Computed values

Calculations on Pt₃Ta [Pm3̄m, no. 221] with r²SCAN (remark: doubtful) yield an intrinsic resistivity at 300 K of 73.2 micro-ohm cm. Calculations on InPt [P6₃/mmc, no. 194] with r²SCAN yield an intrinsic resistivity at 300 K of 5.6 micro-ohm cm. With GGA-PBEsol, we obtain for MoTa₂AsP₂ [Amm2, no. 38] an intrinsic resistivity at 300 K of 21.3 micro-ohm cm. Calculations on AlMo [Fd3̄m, no. 227] with GGA-PBEsol yield an intrinsic resistivity at 300 K of 19.1 micro-ohm cm.